Calculated properties

DFT-HSE06 run on Ca2Zn2In [P4/mbm], Pb at the In position (Pb_In), 1 in 6 finished: mean density of states in a window of roughly ±0.4 eV centred on EF = 0.490 states/eV per atom
OFR2 run on Mo3IrPtAl3 [P3] finished: mean density of states in a window of roughly ±0.4 eV centred on EF = 0.770 states/eV per atom
DFT-r2SCAN run on 6H-BaRuO3 [P63/mmc], Se substituting for O (site 2 of 2), 1 in 18 finished: mean density of states in a window of roughly ±0.4 eV centred on EF = 0.689 states/eV per atom
DFT-PBEsol run on Pt7In [Fm-3m], Sn at the In position (Sn_In), 1 in 4 finished: mean density of states in a window of roughly ±0.4 eV centred on EF = 1.018 states/eV per atom
DFT-HSE06 run on YScCSe [P63mc], neutral Se monovacancy (V_Se), 32-atom cell finished: mean density of states in a window of roughly ±0.4 eV centred on EF = 0.193 states/eV per atom
DFT-r2SCAN run on ScNi2Ag [P4/mmm] finished: mean density of states in a window of roughly ±0.4 eV centred on EF = 0.398 states/eV per atom
DFT-HSE06 run on In2TeSe [R-3m], Cl at the Se position (Cl_Se), 1 in 7 finished: mean density of states in a window of roughly ±0.4 eV centred on EF = 0.405 states/eV per atom
DFT (LDA) run on Au3Sn2Bi2 [C2/m] finished: mean density of states in a window of roughly ±0.4 eV centred on EF = 0.400 states/eV per atom
AM05 run on Y2Si3Ge3 [C2/m] finished: mean density of states in a window of roughly ±0.4 eV centred on EF = 0.354 states/eV per atom
DFT-HSE06 run on Pd3Si [I-4], Ag at the Pd position (Ag_Pd) (14-fold site), 8.33% Ag finished: mean density of states in a window of roughly ±0.4 eV centred on EF = 0.303 states/eV per atom
DFT (LDA) run on La2AlSi [Pmc21], neutral Al on the La site (Al_La) (7-fold site), 32-atom cell finished: mean density of states in a window of roughly ±0.4 eV centred on EF = 0.829 states/eV per atom
DFT-PBEsol run on BaNbNiAs2 [I-4m2], neutral As monovacancy (V_As), 25-atom cell finished: mean density of states in a window of roughly ±0.4 eV centred on EF = 0.740 states/eV per atom